First-principles data

## Sr3Hg2P4 (strontium mercury phosphide) [#12], (010) plane strained biaxially by +2%
r2SCAN meta-GGA results
distance from P to its farthest first-shell neighbor: 3.218 angstrom
out-of-plane strain normal to (010): -1.177 %

## beta-SrGeP2O8, (001) plane strained biaxially by -1.2%
r2SCAN meta-GGA results
distance from P to its farthest first-shell neighbor: 1.550 angstrom
out-of-plane strain normal to (001): 0.659 %

## GaAl4BP6 [#8], +2% uniaxial strain parallel to [010]
r2SCAN meta-GGA results
distance from P to its farthest first-shell neighbor: 2.428 angstrom
average strain perpendicular to the loading direction: -0.417 %

## wurtzite-derived Mg2PN3
HSE06 hybrid DFT results
distance from P to its farthest first-shell neighbor: 1.684 angstrom

## In2Ga3P4Sb [#8], +2.4% uniaxial strain parallel to [010]
r2SCAN meta-GGA results
distance from P to its farthest first-shell neighbor: 2.565 angstrom
average strain perpendicular to the loading direction: -0.576 %

## C4H12P10S8 [P-1], at 1 GPa
rVV10 results
distance from P to its farthest first-shell neighbor: 2.224 angstrom
relative volume variation: -5.827 %

## TaAsP [#13], +1.6% uniaxial strain parallel to [010]
r2SCAN meta-GGA results
distance from P to its farthest first-shell neighbor: 2.999 angstrom
average strain perpendicular to the loading direction: -0.280 %

## MoP2 [Cmc21], +1.5% uniaxial strain along [100]
r2SCAN meta-GGA results
distance from P to its farthest first-shell neighbor: 2.159 angstrom
average strain perpendicular to the loading direction: -0.323 %